DFT results

compound  space group  system  theory  remark  result
Co4Al2InGe  Pmmm  -  GGA-PBEsol  -  net spin moment 0.20 μ_B/atom
InGa2AlP4  P-4m2  -  TM  -  mean atomic volume 21.4 Å3/atom
MgSc2Al  Fm-3m  -  AM05  -  mean density of states in a window of roughly ±0.2 eV centred on EF 0.645 states/eV per atom; ⟨vF⟩ 3.284 10⁵ m/s
Sr2ZnCdO2Te2  Cm  -  GGA-PBEsol  -  average electron effective mass 0.19 m₀
SrMg2SbBi  P3m1  -  DFT-LDA  -  frequency of the lowest Γ-point optical mode (negative values denote imaginary frequencies) 65.76 cm-1
Pd2Au  Immm  -  r2SCAN+SOC  -  mean density of states in a window of roughly ±0.2 eV centred on EF 1.260 states/eV per atom; ⟨vF⟩ 2.946 10⁵ m/s; total energy with respect to the I4/mmm structure -9.19 meV atom⁻¹
ordered Sr0.75Ca0.25O  Pm-3m  -1% strain applied along the [001] axis  rigid-ion Morse (force field)  -  energy difference ΔE with respect to the unstrained lattice 0.937 meV atom⁻¹; σ (uniaxial, tension positive) -1.892 GPa
FeCo2In4  I4/mmm  -  HSE  doubtful: the cell isn't fully relaxed  mean atomic volume 19.3 Å3/atom
MgHf2Rh  P4mm  at 6 gigapascals  HSE  -  calculated band gap 0.00 eV
ordered Cs1.5Li1.5Sb  R-3m  -  DFT-LDA  -  incompressibility 15 GPa
BaSrPd2Zn2  P-3m1  -  PET-OMAD-S (machine-learned potential)  -  formation energy -0.50 eV per atom
Ba3MgO4  Pmmm  -  HSE  -  mean atomic volume 18.4 Å3/atom
SrLaYAg  P4mm  -  DFT-LDA  -  mean atomic volume 29.9 Å3/atom
SrSn2S3  I4/mmm  -  AM05  -  formation energy -1.06 eV per atom
TaWZr2C4  Pmm2  -  rev-vdW-DF2  -  formation energy -0.17 eV per atom
AlGaNP  P1  -  r²SCAN  doubtful: it includes the strain energy of another functional's geometry  mixing energy relative to Al2NP and Ga2NP in the R3m structure -20.70 meV atom⁻¹
Ti3V3C2N4  P3m1  -  PBEsol+DMFT  -  largest long-lived d-shell local moment in the paramagnetic state 1.016 μB; largest instantaneous d-shell magnetic moment 2.035 μB; mass enhancement m*/m 1.638
ordered Hf0.5Ti0.5Ge2  Amm2  -  PET-OMat-S (machine-learned potential)  -  formation energy -0.44 eV per atom
LaRu2SiAs  I4mm  -  PET-MAD-S 1.6 (machine-learned potential)  without LO-TO splitting  highest optical phonon frequency at Γ 328 cm-1
RuCoAl2  Fm-3m  -  GGA-PBEsol  -  mean density of states in a window of roughly ±0.2 eV centred on EF 0.602 states/eV per atom; ⟨vF⟩ 4.406 10⁵ m/s; direction-averaged Drude plasma frequency 5.673 eV; mean ρ0 × λ over crystal directions 9.777 10⁻¹⁶ Ω m²
Mg2Zn3SeTe4  R3m  -  PET-OMAD-S+D3(BJ) (machine-learned potential)  -  elastic tensor component C44 12.37 GPa; Poisson's ratio (Voigt–Reuss–Hill average) 0.355; longitudinal wave velocity of the polycrystalline aggregate 3.737 km s⁻¹; shear sound speed (polycrystalline) 1.771 km s⁻¹; θD^el 196.3 K
Cu2GaBS4  I-4  -  GGA-PBEsol  -  average electron effective mass 0.27 m₀
Ti4Mg3  P6/mmm  using the Ti4Al3 cell parameters  r²SCAN  -  frequency of the lowest Γ-point optical mode (negative values denote imaginary frequencies) 95.05 cm-1
LiAuO2  C2/m  -  SevenNet-l3i5+D3(BJ) (machine-learned potential)  -  mean atomic volume 11.4 Å3/atom